Computed values

r2SCAN meta-GGA gives V_O near the SiO2/Si0.75Ge0.25(110) interface, Si0.75Ge0.25 strained to Si (4.7 Å into the amorphous SiO2 from interface 2, at a site bonded to 2 Si) (remark: one site in one model; shallow levels aren't counted) a thermodynamically stable charge state for all Fermi levels in the Si0.75Ge0.25 gap of 0.00 e.

r2SCAN meta-GGA predicts that a Si dangling bond (backed by two Ge and one Si) with added CH3 near the interface of HfO2/SiO2 on Si0.75Ge0.25(001) strained to Si (0.6 Å into the Si0.75Ge0.25 from interface 4, the lower (001) face of Si0.75Ge0.25 against SiO2) (remark: one site in one model; shallow levels aren't counted; a lower structure may be missing) has a thermodynamically stable charge state for all Fermi levels in the Si0.75Ge0.25 gap of 0.00 e.